Calculated properties

hydroxylated α-Al2O3(0001) surface with 15.3 bridging OH groups per nm², band of the Al-O stretch of OH bonded to two Al (mixed with the motion of the slab's own bonds; one mode per cell) at the reacting site after the step O-HfCl3* + H2O → O-HfCl2(OH)* + HCl (earlier: HfCl4 binds at O-H and loses Cl as HCl), 1.4 nm² cell by r²SCAN+rVV10 (remark: the product may have lower forms; less sure, as it couples to atoms that were held) -> participation of the named motion in the band 55 %
(NH2 + H)/Si(100)-(2×1) with one pair on every dimer and all pairs oriented alike along the row, band of the Hf-Cl stretch of Cl bonded to Hf (mixed with the motion of the slab's own bonds; the higher in wavenumber of 2 such; one mode per cell) at the reacting site after the step N-H* + HfCl4 → N-HfCl3* + HCl, 1.2 nm² cell by r²SCAN+rVV10 (remark: the product may have lower forms; less sure, as it couples to atoms that were held) -> participation of the named motion in the band 53 %
a-SiO2 (4.1 OH/nm²), band of the symmetric Si-Cl stretch of Cl bonded to Si (mixed with the motion of the slab's own bonds; skeletal bend at Si bonded to three Cl and O; one mode per cell) at the reacting site after the step O-H* + SiCl4 → O-SiCl3* + HCl, 1.5 nm² cell by r²SCAN+rVV10 (remark: one small patch, and a learned potential made the glass; the product may have lower forms; less sure, as it couples to atoms that were held) -> participation of the named motion in the band 60 %
β-Si3N4(0001) with NH2 and NH coverages of 6.0 and 6.0 nm⁻², band of the twist of NH2 bonded to two Si (mixed with the Mo-N stretch of N bonded to Mo and Si; one mode per cell) at the reacting site before the step N-MoCl4* + NH3 → N-MoCl3(NH2)* + HCl (earlier: MoCl5 binds at N-H and loses Cl as HCl; one surface proton had also moved), 1.5 nm² cell by r²SCAN+rVV10 -> participation of the named motion in the band 49 %